Q: What does PBEsol+DMFT give for tetragonal CrNi6Sb [P4/mmm] (uniaxial [110] strain of +1.6%)?
A: The largest paramagnetic-state d-shell local moment at long times is 2.578 Bohr magnetons and the largest unscreened (instantaneous) d-shell local moment is 3.099 Bohr magnetons.